Computed values

DFT-PBEsol predicts that Ga2HgS2Se2 [P1, #1] has a lowest optical-branch frequency at the BZ center (negative for an imaginary mode) of 50.69 cm⁻¹.
DFT-PBEsol gives Cd7Sn2 [P-31m] a heat of formation of 0.03 eV atom⁻¹.